{"formula": "hydroxylated m-HfO2(-111) surface (OH coverage: 2.3 nm⁻² terminal, 2.3 nm⁻² bridging)", "case": "gain peak (mostly the symmetric C-H stretch of CH3 bonded to C; the lower in wavenumber of 2 such) in the infrared difference spectrum (after less before, reacting groups only, field normal to the surface, 20 cm-1 line width) of the step O-H* + GaEt3 → O-GaEt2* + C2H6, supercell cross-section 1.3 nm²", "xc": "r²SCAN+rVV10", "remark": "such values missed their lab check in r2SCAN+rVV10; the product may have lower forms", "harmonic wavenumber [cm-1]": 2960}